Calculated properties

At the HSE06 hybrid DFT level, Hf on Si's site next to Zr on Si's site in α-quartz SiO2 (space group P3221) (in its lowest form at each charge) (remark: the pair may not be bound; the supercell may bias an open shell's anisotropy; depends on the cell's size; not checked against measurements) shows a CTL (+1/0) referenced to the valence band edge, cell volume changed hydrostatically by -1.5% of 0.616 eV, a CTL (+1/0) referenced to the valence band edge, cell volume changed hydrostatically by +1.5% of 0.472 eV, a (+1/0) charge transition level above the VBM at -2% biaxial strain in the (001) plane of 0.717 eV, a (+1/0) charge transition level above the VBM at +2% biaxial strain in the (001) plane of 0.349 eV, a Fermi level above E_V at which the stable charge state changes between +1 and 0, for the lowest-energy defect orientation at -1% strain under uniaxial stress along [100] of 0.596 eV and a Fermi level above E_V at which the stable charge state changes between +1 and 0, for the lowest-energy defect orientation at +1% strain under uniaxial stress along [100] of 0.478 eV. At the CCSD(T)//ωB97X-D3(BJ) level, the gas-phase dissociative electron attachment e⁻ + As(NMe2)3 → As(NMe2)2⁻ + NMe2 (remark: not checked against measurements) shows an E_th (thermochemical, 0 K) of 1.64 eV. At the r2SCAN on HSE06 geometries level, a Sb-for-Y substitution in cubic O3Y2 (charge -3, spin 1/2, on the Y site with 6 O at a mean 2.28 Å, about C2 symmetry, nucleus: O with 3 Y at 2.12 to 2.19 Å, 3.32 Å from the atom with the most spin, mean of 2 alike) (remark: this charge is never the stable one; in a test radical the isotropic part was over 25% off the all-electron value) shows a ¹⁷O isotropic hyperfine coupling constant of -4.03 MHz and a ¹⁷O anisotropic HFCC A_aniso (A∥ = A_iso + 2A_aniso) of -0.99 MHz. At the r2SCAN+rVV10 level, the dangling orbital on indium coordinated by two P and one O in the vicinity of the interface that Al2O3 forms with the In-terminated (001) surface of InP (0.4 Å into the InP from interface 2, the lower cation-terminated (001) face of InP against Al2O3, total charge 0, reaction: In• + HCl → In-Cl + H) (remark: one path at one site in one model; may include a change elsewhere in the stack; not checked against measurements) shows a reaction energy from isolated reactants to isolated products of 0.47 eV. According to rev-vdW-DF2, outward migration of atomic carbon at the silicon-terminated (021) surface of ZrSi2 (cell axes with c < a < b, C density 1.6 nm⁻², from the best site ≤ 2.58 Å beneath the surface to the best surface site) (remark: not checked against measurements; a host atom moved far off its site) has an overall classical barrier height (ZPE excluded) of 1.02 eV, a ZPE correction to E_a of -0.02 eV and a frequency prefactor evaluated at 300 °C of 6e+12 s⁻¹. According to CCSD(T)//ωB97X-D3(BJ), gas-phase ligand exchange between Sn(CH3)4 and SiCl(CH3)3 to form Sn(CH3)3Cl and Si(CH3)4 (remark: not checked against measurements) has a ΔH_rxn at 298 K of -13.2 kJ/mol. According to HISS, Zn replacing Hf near the interface of an amorphous HfO2 layer on amorphous InGaZnO4 (6-coordinated site (all O) in amorphous HfO2, 2.6 Å away from interface 2) (remark: one site in one model; shallow levels aren't counted; includes a wider rearrangement of the stack) has a stable defect charge at E_F − E_V = 0, with E_V that of a-InGaZnO4 of 2 e and a q at E_F = E_CBM of amorphous InGaZnO4 of -2 e. According to LAK on r2SCAN geometries, an In atom (bonded to 5 O; 2.97 Å from the defect) at an O vacancy holding one H (charge -1; as H on metal; the missing O was bonded to 3 In and 1 Ga; nearest metals In at 2.2 Å, In at 2.6 Å, Ga at 2.7 Å, In at 2.8 Å and In at 3.3 Å) in a-InGaZnO (In:Ga:Zn = 5:1:6) (remark: such values missed their lab check, which had only other elements; a learned potential made the glass; it may ionize in a larger cell; metals trap two of the electrons, and in HSE06 such forms are almost never as stable as charge +1) has a C_Q(¹¹⁵In) of -222 MHz. At the ωB97M-V//r2SCAN+rVV10 level, the reaction Si-H* + Si2Cl6 → Si-Si(SiCl3)Cl2* + HCl (ligand exchange on a hydrogen-ended surface; SiCl3 = trichlorosilyl) on Si0.5Ge0.5(100)-(2×1), with one H on each dimer atom (1.22 nm² cell) (remark: not checked against measurements; one random arrangement of the alloy) shows an energy barrier measured from the adsorbed state of 2.05 eV, a TS energy vs. separated reactants of 1.40 eV, a reverse reaction barrier relative to the adsorbed product state of 1.23 eV and an overall energy barrier including desorption (largest rise from any state to a later one) of 2.05 eV. According to harmonic transition-state theory on optB88-vdW//rev-vdW-DF2, the reaction Ni(iPr-amd)2* → Ni(iPr-amd)* + iPr-amd* on Ni/Si-terminated NiSi(111) precovered with 2.6 Si per nm² (1.54 nm² cell, iPr-amd: N,N'-diisopropylacetamidinate) (remark: the same calculation in rev-vdW-DF2 missed its lab check on clean surfaces' barriers; the path may rise further; only an estimate, as no saddle converged; may be too fast, as any rise to the separated fragments isn't counted) has a log10 of the reaction probability per gas-surface collision at 300 °C of 0.0. According to r2SCAN+rVV10, 2H-WS2 (P63/mmc) with Te on 6.25% of the S sites (2.3×10²¹ cm⁻³) (bulk layered crystal, periodic array of neutral dopants, at the undoped r2SCAN+rVV10 lattice, site symmetry 3m) (remark: not checked against measurements) has an average Te nearest-neighbor distance of 2.693 Å, a Te displacement from the substitutional site of 0.30 Å and an average nearest-neighbor distance of the replaced atom in the undoped crystal of 2.409 Å. According to optB88-vdW//rev-vdW-DF2, the reaction CCO* → CO* + C* on Mo(321) precovered with 18.9 O per nm² (1.11 nm² cell) (remark: the same calculation in rev-vdW-DF2 missed its lab check on clean surfaces' barriers; the surface itself rearranges; the layer rearranges into a lower form than its reference; an adsorbed state may be short-lived; the layer has a lower arrangement that the search missed; counts from the reactant's rearranged layer; may include a further rebuilding of the surface) has an E_TS − E_IS, with the adsorbed reactant as initial state of 1.69 eV.